First-principles data

Crystal	Case	Theory	Remark	Result
freestanding (001)-oriented monoclinic HfO₂ (P21/c) thin film with a thickness of 6 cation layers	2×1 in-plane supercell, bare slab, 1 Ba replacing Hf plus 1 O vacancy in a 53 Å² cell, dopants in the film's middle layers	LDA on r2SCAN+rVV10 geometries	not checked against measurements	E_sol per Ba (rocksalt BaO → monoclinic HfO₂) 2.050 eV per Ba; unsigned change in vacuum-level step relative to the undoped film 0.11 eV
unsupported MgO(100) film (NaCl structure, Fm-3m, 7 cation layers)	unpassivated slab, 3×3 in-plane supercell, 1 Ba in place of Mg per 79 Å², dopants in the outermost cation plane	PBEsol on r2SCAN+rVV10 geometries	not checked against measurements	solution energy (taking up rock-salt BaO and giving off rock-salt MgO) -0.051 eV per Ba; doping-induced change in the vacuum level difference (dopant-side surface minus opposite surface) -1.30 eV